Computed values

AM05 run on Hg2SSe in P3m1, no. 156, Sb-for-Hg substitution (next to 1 S and 3 Se), 1 in 16 (remark: doubtful: it includes the strain energy of another functional's geometry) finished: substitution energy = 1.3 eV